Formula  Space group  Case  Theory  Remark  Calculated band gap Eg [eV]
TiTaNbC3  #107  +1.6% equibiaxial strain in (001)  LDA  -  0.00
Ga2InAsSb2  I-4m2  +3% shear strain between [001] and [110]  PBEsol  -  0.00
YNi2Al3  #191  -1.5% equibiaxial strain in (11-20)  PBE  -  0.00
W2S3Se  #156  -  GW (G0W0@LDA)  doubtful  1.18